formula & space group & method & remark & mixing enthalpy with respect to P3m1 ScInN$_{2}$ and P3m1 ScGaN$_{2}$ [meV atom⁻¹] \\
\hline
Sc$_{3}$In$_{2}$GaN$_{6}$ & P3m1, trigonal & r2SCAN meta-GGA & doubtful: it includes the strain energy of another functional's geometry & 14.94 \\